Simulation summary

We ran ωB97M-V/SMD//B3LYP-D4 on the Si(CH2CH2CF3)(OH)2-OSiH3 + HF Si-O bond-cleavage step in water, on a cluster model of a low-κ film or silane monolayer (3 further explicit waters, etchant at 1 mol/L, associative path) (remark: this method missed its lab check) and found that its G(reactant complex) − G(separated reactants) at 25 °C is 23.5 kJ/mol, its first transition-state free energy with respect to infinitely separated reactants (silicon–fluorine bond formation and hydrogen transfer, 25 °C) is 62.0 kJ/mol, its ΔG for forming the first intermediate, an adduct, from the separate reactants at 25 °C is 56.7 kJ/mol, its free energy of intermediate 2 (an adduct) with respect to the isolated reactants at 25 °C is 48.4 kJ/mol and its Gibbs free energy of the product complex relative to the separated reactants at 25 °C is 14.0 kJ/mol.
We ran LC-ωPBE-D3(BJ)/SMD//B3LYP-D4 on the aqueous cleavage of the Ga-O bond of Ga(OH)2(H2O)-OSn(OH)3 (a cluster model of an oxide of In, Ga, Zn or Sn, such as IGZO or ITO) by HF with H3O⁺ (3 further explicit waters, etchant at 1 mol/L, its parts already together, a path on which the metal first binds the new group) (remark: this method missed its lab check; includes the metal's uptake of water; the metal may hold too few waters; forms with a further bridge, which can be much lower, were left out) and found that its G(reactant complex) − G(separated reactants) at 25 °C is -98.2 kJ/mol, its ΔG(separated reactants → TS1) for Ga-F formation with 2 H transfers at 25 °C is -71.8 kJ/mol, its G_rel of the intermediate after coordination of a new non-water ligand to the metal and before bond cleavage (25 °C, reference: separated reactants) is -120.8 kJ/mol, its free energy of the second transition state (Ga–O bond breaking and hydrogen transfer) with respect to the isolated reactants at 25 °C is -70.9 kJ/mol and its Gibbs free energy of the product complex relative to the separated reactants at 25 °C is -106.1 kJ/mol.
When the Si(NH2)3-NH2 + HF reaction in water (Si–N bond breaking, silicon nitride cluster model) (2 further explicit waters, etchant at 1 mol/L, associative path) is calculated with r2SCAN-D4/SMD//B3LYP-D4 (remark: this method missed its lab check), the G(reactant complex) − G(separated reactants) at 25 °C is -11.7 kJ/mol, the Gibbs free energy of the first transition state (Si-F bond formation) relative to the separated reactants at 25 °C is -0.1 kJ/mol, the ΔG for forming the first intermediate, an adduct, from the separate reactants at 25 °C is -54.3 kJ/mol, the free energy of intermediate 2 (an adduct) with respect to the isolated reactants at 25 °C is -54.0 kJ/mol, the Gibbs free energy of TS2 (Si–N bond cleavage) relative to the separated reactants at 25 °C is -36.6 kJ/mol and the Gibbs free energy of the product complex relative to the separated reactants at 25 °C is -102.7 kJ/mol.
We ran LC-ωPBE-D3(BJ)/SMD//B3LYP-D4 on hydrolysis of Si(OH)3-OSi(CH3)3 at the Si-O bond by H2O in water (cluster model of a silylated oxide or low-k film) (3 further explicit waters, in pure water, associative path) (remark: this method missed its lab check) and found that its G(reactant complex) − G(separated reactants) at 25 °C is 11.7 kJ/mol, its ΔG for forming the first intermediate, an adduct, from the separate reactants at 25 °C is 98.4 kJ/mol, its free energy of intermediate 2 (an adduct) with respect to the isolated reactants at 25 °C is 80.8 kJ/mol and its Gibbs free energy of the product complex relative to the separated reactants at 25 °C is 27.3 kJ/mol.
We ran r2SCAN-D4/SMD//B3LYP-D4 on Si-O acid hydrolysis of Si(OH)3-OSi(NH2)3 (SiON cluster model) by H3O⁺(aq) (3 further explicit waters, etchant at 1 mol/L, associative path) (remark: this method missed its lab check) and found that its G(reactant complex) − G(separated reactants) at 25 °C is -28.8 kJ/mol, its ΔG(separated reactants → TS1) for Si-O formation with 2 H transfers at 25 °C is 35.4 kJ/mol, its Gibbs free energy of the intermediate (adduct) relative to the separated reactants at 25 °C is 25.7 kJ/mol, its Gibbs free energy of TS2 (Si–O bond cleavage) relative to the separated reactants at 25 °C is 67.9 kJ/mol and its Gibbs free energy of the product complex relative to the separated reactants at 25 °C is -10.1 kJ/mol.
When splitting of Si(OH)2F–CH3 (a cluster mimicking low-k organosilica) at the Si–C bond by HF and H3O⁺ acting together in water (3 further explicit waters, etchant at 1 mol/L, its parts already together, associative path) is calculated with DLPNO-CCSD(T)/CBS//B3LYP-D4 plus ωB97M-V/SMD solvation (remark: this method missed its lab check), the G(reactant complex) − G(separated reactants) at 25 °C is 26.8 kJ/mol, the first transition-state free energy with respect to infinitely separated reactants (silicon–fluorine bond formation and hydrogen transfer, 25 °C) is 62.6 kJ/mol, the Gibbs free energy of the intermediate (adduct) relative to the separated reactants at 25 °C is 46.0 kJ/mol, the relative free energy of TS2 at 25 °C (Si-C cleavage and H transfer, separated reactants taken as zero) is 155.9 kJ/mol and the Gibbs free energy of the product complex relative to the separated reactants at 25 °C is -85.9 kJ/mol.
When the aqueous cleavage of the Si-O bond of Si(CH3)2-O in the ring Si(CH3)2O(SiH2O)3 (a cluster model of a low-k organosilicate) by HF2⁻ (3 further explicit waters, etchant at 1 mol/L, associative path) is calculated with ωB97M-V/SMD//B3LYP-D4 (remark: this method missed its lab check), the G(reactant complex) − G(separated reactants) at 25 °C is 32.5 kJ/mol, the Gibbs free energy of the first transition state (Si-F bond formation) relative to the separated reactants at 25 °C is 71.2 kJ/mol, the Gibbs free energy of the intermediate (adduct) relative to the separated reactants at 25 °C is 67.3 kJ/mol and the Gibbs free energy of the product complex relative to the separated reactants at 25 °C is 22.5 kJ/mol.
We ran ωB97M-V/SMD//B3LYP-D4 on acid-promoted hydrolysis of the Si–C linkage in SiF3–CH2Si(OH)3 (model compound for SiC or SiCO) with aqueous H3O⁺ (3 further explicit waters, etchant at 1 mol/L, associative path) (remark: this method missed its lab check; probably too high, as the hydronium must stay beside the bond) and found that its G(reactant complex) − G(separated reactants) at 25 °C is 33.6 kJ/mol, its first transition-state free energy with respect to infinitely separated reactants (silicon–oxygen bond formation and hydrogen transfer, 25 °C) is 103.6 kJ/mol, its Gibbs free energy of the intermediate (adduct) relative to the separated reactants at 25 °C is 74.3 kJ/mol, its relative free energy of TS2 at 25 °C (Si-C cleavage and H transfer, separated reactants taken as zero) is 184.9 kJ/mol and its Gibbs free energy of the product complex relative to the separated reactants at 25 °C is -36.8 kJ/mol.
When the aqueous cleavage of the Si-Si bond of Si(SiH3)F2-SiH3 (a cluster model of silicon) by water (4 further explicit waters, in pure water, associative path) is calculated with LC-ωPBE-D3(BJ)/SMD//B3LYP-D4 (remark: this method missed its lab check), the G(reactant complex) − G(separated reactants) at 25 °C is 26.5 kJ/mol, the first transition-state free energy with respect to infinitely separated reactants (silicon–oxygen bond formation and hydrogen transfer, 25 °C) is 37.4 kJ/mol, the Gibbs free energy of the intermediate (adduct) relative to the separated reactants at 25 °C is 26.0 kJ/mol, the ΔG(TS2) vs. separated reactants (Si-Si breaks, H transfer, 25 °C) is 89.7 kJ/mol and the Gibbs free energy of the product complex relative to the separated reactants at 25 °C is -93.3 kJ/mol.
We ran ωB97M-V/SMD//B3LYP-D4 on the cleavage of the Si–H bond in Si(SiH3)2(OH)-H (Si cluster model) by aqueous NH2O⁻ (3 further explicit waters, etchant at 1 mol/L, associative path) (remark: this method missed its lab check) and found that its G(reactant complex) − G(separated reactants) at 25 °C is -19.6 kJ/mol, its first transition-state free energy with respect to infinitely separated reactants (silicon–oxygen bond formation and hydrogen transfer, 25 °C) is 8.9 kJ/mol, its Gibbs free energy of the intermediate (adduct) relative to the separated reactants at 25 °C is -15.1 kJ/mol, its ΔG‡ of TS2 measured from the separated reactants at 25 °C (Si–H scission and 2 H transfers) is 34.3 kJ/mol and its Gibbs free energy of the product complex relative to the separated reactants at 25 °C is -88.0 kJ/mol.
We ran ωB97M-V/C-PCM//B3LYP-D4 on the aqueous cleavage of the Al-As bond of Al(OH)2(H2O)-AsH2 (a cluster model of AlAs) by H3PO4 (3 further explicit waters, etchant at 1 mol/L, a path on which the metal first binds the new group) (remark: this method missed its lab check; includes the metal's uptake of water; the metal may hold too few waters) and found that its G(reactant complex) − G(separated reactants) at 25 °C is -17.5 kJ/mol, its Gibbs free energy of the first transition state (Al-O bond formation) relative to the separated reactants at 25 °C is 16.6 kJ/mol, its G(first intermediate) − G(separated reactants) at 25 °C (intermediate with the bond intact and a new non-water group on the metal) is 15.4 kJ/mol, its relative Gibbs energy of TS2 (2 H transfers, 25 °C, separated reactants = 0) is 5.8 kJ/mol, its relative Gibbs energy ΔG of INT2 (bond uncleaved, incoming non-water group bound to the metal, 25 °C, separated reactants as zero) is -50.2 kJ/mol and its Gibbs free energy change at 25 °C from the isolated reactants to the third transition state (transfer of hydrogen) is 6.2 kJ/mol.
We ran LC-ωPBE-D3(BJ)/SMD//B3LYP-D4 on SiF3–OSiH3 + H3O⁺(aq) (Si–O acid hydrolysis, SiO2 cluster model) (no further explicit waters, etchant at 1 mol/L, associative path) (remark: this method missed its lab check; a structure keeps a stray imaginary mode; with so few waters the separated reactants lie too high, so the etchant seems too reactive) and found that its G(reactant complex) − G(separated reactants) at 25 °C is 30.2 kJ/mol.
We ran LC-ωPBE-D3(BJ)/SMD//B3LYP-D4 on Ge-Ge bond cleavage by HF in the germanium cluster model Ge(GeH3)(OH)2-GeH3 in water (2 further explicit waters, etchant at 1 mol/L, direct path with no adduct) (remark: this method missed its lab check) and found that its G(reactant complex) − G(separated reactants) at 25 °C is 17.8 kJ/mol, its ΔG‡(TS1) vs. separated reactants, Ge-F forms, Ge-Ge breaks, 2 H transfers, 25 °C is 157.1 kJ/mol, its Gibbs free energy of the intermediate (bond cleaved, new group on the central atom) relative to the separated reactants at 25 °C is 143.9 kJ/mol and its Gibbs free energy of the product complex relative to the separated reactants at 25 °C is 1.7 kJ/mol.
When the aqueous cleavage of the Ge-Ge bond of Ge(OGeH3)2(GeH3)-GeH3 (a cluster model of germanium under its native oxide) by F⁻ (3 further explicit waters, etchant at 1 mol/L, direct path with no adduct) is calculated with LC-ωPBE-D3(BJ)/SMD//B3LYP-D4 (remark: this method missed its lab check), the G(reactant complex) − G(separated reactants) at 25 °C is 39.1 kJ/mol, the Gibbs energy of the first intermediate relative to the separated reactants, with the bond broken and a new group on the center, 25 °C is 124.1 kJ/mol, the G(INT2) − G(separated reactants) at 25 °C (bond broken, new group on the center) is 135.8 kJ/mol, the Gibbs free energy change at 25 °C from the isolated reactants to the third transition state (transfer of hydrogen) is 136.5 kJ/mol and the Gibbs free energy of the product complex relative to the separated reactants at 25 °C is 35.9 kJ/mol.
When Ge–Si bond cleavage in GeH2(SiH3)-SiH3 (a cluster model of SiGe) by HF in aqueous solution (2 further explicit waters, etchant at 1 mol/L, direct path with no adduct) is calculated with PBE0-D3(BJ)/SMD//B3LYP-D4 (remark: this method missed its lab check), the G(reactant complex) − G(separated reactants) at 25 °C is 28.7 kJ/mol, the G_rel of the TS (Ge–F formation + Ge–Si scission + 3 H transfers, 25 °C, zero at isolated reactants) is 187.4 kJ/mol and the Gibbs free energy of the product complex relative to the separated reactants at 25 °C is 37.7 kJ/mol.
When the aqueous cleavage of the Si-Si bond of SiH(OSiH3)(SiH3)-SiH3 (a cluster model of silicon's native oxide) by HF2⁻ with NH4⁺ (3 further explicit waters, etchant at 1 mol/L, its parts already together, associative path) is calculated with ωB97M-V/C-PCM//B3LYP-D4 (remark: this method missed its lab check), the G(reactant complex) − G(separated reactants) at 25 °C is 40.8 kJ/mol, the ΔG(separated reactants → TS1) for Si-F formation with 2 H transfers at 25 °C is 50.2 kJ/mol, the ΔG for forming the first intermediate, an adduct, from the separate reactants at 25 °C is 43.2 kJ/mol, the Gibbs energy change from the separated reactants to transition state 2 (Si–Si bond scission) at 25 °C is 87.9 kJ/mol, the G(INT2) − G(separated reactants) at 25 °C (bond broken, new group on the center) is 73.8 kJ/mol and the ΔG(separated reactants → TS3, 25 °C) for Si–F formation coupled with 3 H transfers is 85.2 kJ/mol.
We ran r2SCAN-D4/SMD//B3LYP-D4 on the aqueous cleavage of the In-O bond of [In(OH)3-OSi(OH)3]⁻ (a cluster model of a silicate of In) by HF with H3O⁺ (3 further explicit waters, etchant at 1 mol/L, its parts already together, a path on which the metal first binds the new group) (remark: this method missed its lab check; includes the metal's uptake of water; the metal may hold too few waters; forms with a further bridge, which can be much lower, were left out) and found that its G(reactant complex) − G(separated reactants) at 25 °C is -105.4 kJ/mol and its Gibbs free energy of the first transition state (In-F bond formation) relative to the separated reactants at 25 °C is -77.8 kJ/mol.
We ran PBE0-D3(BJ)/SMD//B3LYP-D4 on the Ge-Si bond-breaking step in wet etching of SiGe (modeled by the Ge(SiH3)(OH)F-SiH3 cluster) by liquid water (3 further explicit waters, in pure water, associative path) (remark: this method missed its lab check) and found that its G(reactant complex) − G(separated reactants) at 25 °C is 10.9 kJ/mol, its ΔG for forming the first intermediate, an adduct, from the separate reactants at 25 °C is 60.5 kJ/mol, its Gibbs free energy of TS2 (Ge–Si bond cleavage) relative to the separated reactants at 25 °C is 150.5 kJ/mol, its G(INT2) − G(separated reactants) at 25 °C (bond broken, new group on the center) is 145.5 kJ/mol and its Gibbs free energy of the product complex relative to the separated reactants at 25 °C is 2.2 kJ/mol.
We ran LC-ωPBE-D3(BJ)/SMD//B3LYP-D4 on aqueous HF2⁻ cleaving the Si-Si bond of SiF3-SiH2BH3⁻ (boron-doped Si, cluster model) (3 further explicit waters, etchant at 1 mol/L) (remark: this method missed its lab check; continuum solvation is poor at so high a charge) and found that its G(reactant complex) − G(separated reactants) at 25 °C is 36.1 kJ/mol and its Gibbs free energy of the product complex relative to the separated reactants at 25 °C is -113.1 kJ/mol.
We ran r2SCAN-D4/SMD//B3LYP-D4 on Ge–Ge bond breaking in GeH(OH)2–GeH3 by neutral HF accompanied by H3O⁺ in aqueous medium, a molecular model of germanium (3 further explicit waters, etchant at 1 mol/L, its parts already together, associative path) (remark: this method missed its lab check) and found that its G(reactant complex) − G(separated reactants) at 25 °C is 9.2 kJ/mol, its ΔG for forming the first intermediate, an adduct, from the separate reactants at 25 °C is 60.8 kJ/mol, its Gibbs energy change from the separated reactants to transition state 2 (Ge–Ge bond scission) at 25 °C is 153.7 kJ/mol, its G(INT2) − G(separated reactants) at 25 °C (bond broken, new group on the center) is 142.6 kJ/mol, its free energy at 25 °C of the third activated complex (2 hydrogen transfers) with the separated reactants taken as zero is 137.7 kJ/mol and its Gibbs free energy of the product complex relative to the separated reactants at 25 °C is 5.4 kJ/mol.
We ran ωB97M-V/SMD//B3LYP-D4 on the aqueous oxidation of the Si-Si bond of SiH(OH)-Si on an edge of a ten-atom cage cut from silicon and capped with H, as on a (100) face (a cluster model of silicon) by peracetic acid with HF (3 further explicit waters, etchant at 1 mol/L, its parts already together, multistep oxidation) (remark: this method missed its lab check) and found that its G(reactant complex) − G(separated reactants) at 25 °C is 20.9 kJ/mol, its first transition-state free energy with respect to infinitely separated reactants (silicon–oxygen bond formation and hydrogen transfer, 25 °C) is 67.8 kJ/mol, its Gibbs free energy of the intermediate (adduct) relative to the separated reactants at 25 °C is 61.5 kJ/mol, its Gibbs free energy of TS2 (Si–O bond formation, Si–Si and O–O bond cleavage) relative to the separated reactants at 25 °C is 72.4 kJ/mol and its Gibbs free energy of the product complex relative to the separated reactants at 25 °C is -485.9 kJ/mol.
We ran LC-ωPBE-D3(BJ)/SMD//B3LYP-D4 on H2O2-mediated cleavage of the Ti–N bond in aqueous solution (O–O bond preserved, oxidised titanium nitride surface modelled as a Ti(OH)3-NHTi(OH)3 cluster) (3 further explicit waters, etchant at 1 mol/L, a path on which the metal first binds the new group) (remark: this method missed its lab check; includes the metal's uptake of water; the metal may hold too few waters; forms with a further bridge, which can be much lower, were left out) and found that its G(reactant complex) − G(separated reactants) at 25 °C is -15.7 kJ/mol, its Gibbs free energy of the first transition state (Ti-O bond formation) relative to the separated reactants at 25 °C is -17.4 kJ/mol, its G(first intermediate) − G(separated reactants) at 25 °C (intermediate with the bond intact and a new non-water group on the metal) is -20.2 kJ/mol, its free energy of the hydrogen-transfer transition state TS2 with respect to the isolated reactants at 25 °C is -12.9 kJ/mol, its relative Gibbs energy ΔG of INT2 (bond uncleaved, incoming non-water group bound to the metal, 25 °C, separated reactants as zero) is -36.2 kJ/mol and its Gibbs free energy change at 25 °C from the isolated reactants to the third transition state (transfer of hydrogen) is -33.6 kJ/mol.
We ran ωB97M-V/C-PCM//B3LYP-D4 on NH3-promoted Si–N hydrolysis of the silicon nitride model cluster Si(OH)2F-NHSiH3 in water (3 further explicit waters, etchant at 1 mol/L, associative path) (remark: this method missed its lab check) and found that its G(reactant complex) − G(separated reactants) at 25 °C is 13.3 kJ/mol, its first transition-state free energy with respect to infinitely separated reactants (silicon–oxygen bond formation and hydrogen transfer, 25 °C) is 38.4 kJ/mol, its ΔG for forming the first intermediate, an adduct, from the separate reactants at 25 °C is 16.1 kJ/mol, its free energy of the hydrogen-transfer transition state TS2 with respect to the isolated reactants at 25 °C is 34.8 kJ/mol, its free energy of intermediate 2 (an adduct) with respect to the isolated reactants at 25 °C is 12.8 kJ/mol and its ΔG(TS3, Si–N cleavage) vs. separated reactants at 25 °C is 14.0 kJ/mol.
We ran PBE0-D3(BJ)/SMD//B3LYP-D4 on Ge-H scission in the germanium cluster model GeH2(GeH3)-H by H2O, assisted by NH3, in water (3 further explicit waters, etchant at 1 mol/L, direct path with no adduct) (remark: this method missed its lab check) and found that its G(reactant complex) − G(separated reactants) at 25 °C is 26.1 kJ/mol, its Gibbs free energy of activation for Ge–O bond formation, Ge–H bond cleavage and H transfer at 25 °C relative to the separated reactants is 138.4 kJ/mol and its Gibbs free energy of the product complex relative to the separated reactants at 25 °C is 33.9 kJ/mol.
When the Si(NH2)2F-NHSiH3 + H3PO4 reaction in water (Si–N bond breaking, silicon nitride cluster model) (6 further explicit waters, etchant at 1 mol/L, associative path) is calculated with PBE0-D3(BJ)/SMD//B3LYP-D4 (remark: this method missed its lab check), the G(reactant complex) − G(separated reactants) at 25 °C is 6.5 kJ/mol, the Gibbs free energy of the first transition state (Si-O bond formation) relative to the separated reactants at 25 °C is 15.5 kJ/mol, the ΔG for forming the first intermediate, an adduct, from the separate reactants at 25 °C is -31.9 kJ/mol, the free energy of the hydrogen-transfer transition state TS2 with respect to the isolated reactants at 25 °C is -27.6 kJ/mol, the free energy of intermediate 2 (an adduct) with respect to the isolated reactants at 25 °C is -56.5 kJ/mol and the free energy of the Si–O bond-forming transition state TS3 relative to the isolated reactants at 25 °C is -21.5 kJ/mol.
When Si–N bond cleavage by aqueous HF2⁻ in the silicon nitride cluster model Si(OH)3-NH2 (6 further explicit waters, etchant at 1 mol/L, associative path) is calculated with r2SCAN-D4/SMD//B3LYP-D4 (remark: this method missed its lab check), the G(reactant complex) − G(separated reactants) at 25 °C is -11.3 kJ/mol, the Gibbs free energy of the first transition state (Si-F bond formation) relative to the separated reactants at 25 °C is 15.3 kJ/mol, the Gibbs free energy of the intermediate (adduct) relative to the separated reactants at 25 °C is -33.1 kJ/mol, the Gibbs free energy of TS2 (Si–N bond cleavage) relative to the separated reactants at 25 °C is -24.3 kJ/mol and the Gibbs free energy of the product complex relative to the separated reactants at 25 °C is -55.0 kJ/mol.
When the SiF3-Si(SiH3)(GeH3)2 + H2O2 reaction in water (Si-Si bond oxidation, SiGe cluster model) (3 further explicit waters, etchant at 1 mol/L, multistep oxidation) is calculated with r2SCAN-D4/SMD//B3LYP-D4 (remark: this method missed its lab check), the G(reactant complex) − G(separated reactants) at 25 °C is 30.0 kJ/mol, the first transition-state free energy with respect to infinitely separated reactants (silicon–oxygen bond formation and hydrogen transfer, 25 °C) is 26.3 kJ/mol, the Gibbs free energy of the intermediate (adduct) relative to the separated reactants at 25 °C is 19.2 kJ/mol, the Gibbs energy of the second transition state relative to the separated reactants (2 Si-O bonds form, Si-Si breaks, O-O breaks and H transfer, 25 °C) is 10.4 kJ/mol and the Gibbs free energy of the product complex relative to the separated reactants at 25 °C is -491.0 kJ/mol.
We ran LC-ωPBE-D3(BJ)/SMD//B3LYP-D4 on Si–Si scission by aqueous HF/H3O⁺ in SiH(SiH3)(OH)-SiH3 (Si cluster model) (3 further explicit waters, etchant at 1 mol/L, its parts already together, associative path) (remark: this method missed its lab check) and found that its G(reactant complex) − G(separated reactants) at 25 °C is 20.3 kJ/mol, its first transition-state free energy with respect to infinitely separated reactants (silicon–fluorine bond formation and hydrogen transfer, 25 °C) is 85.2 kJ/mol, its ΔG for forming the first intermediate, an adduct, from the separate reactants at 25 °C is 71.3 kJ/mol, its free energy of intermediate 2 (an adduct) with respect to the isolated reactants at 25 °C is 24.7 kJ/mol, its Gibbs energy of the third transition state relative to the separated reactants (Si-Si breaks and 2 H transfers, 25 °C) is 122.5 kJ/mol and its Gibbs free energy of the product complex relative to the separated reactants at 25 °C is -84.8 kJ/mol.
We ran r2SCAN-D4/SMD//B3LYP-D4 on Si–N bond cleavage by aqueous OH⁻ in the silicon nitride cluster model SiF3-N(SiH3)2 (6 further explicit waters, etchant at 1 mol/L, associative path) (remark: this method missed its lab check) and found that its G(reactant complex) − G(separated reactants) at 25 °C is 27.3 kJ/mol, its ΔG for forming the first intermediate, an adduct, from the separate reactants at 25 °C is -74.5 kJ/mol, its free energy of intermediate 2 (an adduct) with respect to the isolated reactants at 25 °C is -34.2 kJ/mol, its free energy at 25 °C of the third activated complex (3 hydrogen transfers) with the separated reactants taken as zero is -11.0 kJ/mol, its Int3 adduct free energy vs. free reactants (25 °C) is -57.1 kJ/mol and its Gibbs free energy of the product complex relative to the separated reactants at 25 °C is -91.9 kJ/mol.
When OH⁻ attack on the Si-Si bond of SiH2(NH2)-SiH3 in water (cluster model of silicon-rich silicon nitride) (3 further explicit waters, etchant at 1 mol/L, associative path) is calculated with DLPNO-CCSD(T)/CBS//B3LYP-D4 plus ωB97M-V/SMD solvation (remark: this method missed its lab check), the G(reactant complex) − G(separated reactants) at 25 °C is 29.4 kJ/mol, the first transition-state free energy with respect to infinitely separated reactants (silicon–oxygen bond formation and hydrogen transfer, 25 °C) is 42.7 kJ/mol, the ΔG for forming the first intermediate, an adduct, from the separate reactants at 25 °C is 18.5 kJ/mol, the Gibbs energy change from the separated reactants to transition state 2 (Si–Si bond scission) at 25 °C is 28.0 kJ/mol, the G(INT2) − G(separated reactants) at 25 °C (bond broken, new group on the center) is 2.5 kJ/mol and the Gibbs free energy change at 25 °C from the isolated reactants to the third transition state (transfer of hydrogen) is 10.0 kJ/mol.
We ran PBE0-D3(BJ)/SMD//B3LYP-D4 on Y–O bond cleavage in Y(OH)2(H2O)-OY(OH)2(H2O) (a cluster model of Y2O3) by H3PO4 in aqueous solution (3 further explicit waters, etchant at 1 mol/L, a path on which the metal first binds the new group) (remark: this method missed its lab check; includes the metal's uptake of water; the metal may hold too few waters; forms with a further bridge, which can be much lower, were left out) and found that its G(reactant complex) − G(separated reactants) at 25 °C is -131.7 kJ/mol, its G(first intermediate) − G(separated reactants) at 25 °C (intermediate with the bond intact and a new non-water group on the metal) is -152.8 kJ/mol, its relative Gibbs energy ΔG of INT2 (bond uncleaved, incoming non-water group bound to the metal, 25 °C, separated reactants as zero) is -118.9 kJ/mol and its Gibbs free energy of the product complex relative to the separated reactants at 25 °C is -141.8 kJ/mol.
When the W-O bond-breaking step in wet etching of WO3 (modeled by the WO2(OH)-OWO2OH cluster) by liquid water (6 further explicit waters, in pure water, hydrolysis) is calculated with LC-ωPBE-D3(BJ)/SMD//B3LYP-D4 (remark: this method missed its lab check; includes the metal's uptake of water; the metal may hold too few waters; forms with a further bridge, which can be much lower, were left out), the G(reactant complex) − G(separated reactants) at 25 °C is -78.9 kJ/mol, the free energy barrier to W–O bond breaking measured from the isolated reactants at 25 °C is -27.7 kJ/mol and the Gibbs free energy of the product complex relative to the separated reactants at 25 °C is -42.0 kJ/mol.